LuVHg (Fmm2), -1% biaxial strain parallel to (010) | PBEsol | longest Lu–neighbour distance in the first coordination sphere 3.507 Å | ε$_{⊥}$ (normal to the (010) plane) 0.481 %